Within LAK, tetragonal Hf2Ir3CuSi4 (space group P-4m2) (remark: doubtful: it includes the strain energy of another functional's geometry) is found to have an enthalpy of formation of -0.8 eV/atom.

Within PBE+U, rhombohedral CaFe3O4 (space group R-3c) is found to have a unit-cell parameter a of 8.213 angstrom and a lattice parameter c of 10.02 angstrom.

Within r²SCAN-L, trigonal TaNbVN3 (space group P3m1) is found to have a volume of 10 Å3/atom.

When As2O3 (monoclinic, P21/c) is measured, the band gap is 4.0 eV. monoclinic As2O3 (space group P2_1/m) was studied in HSE06+D3(BJ), where its theoretical smallest direct gap equals 4.934 eV.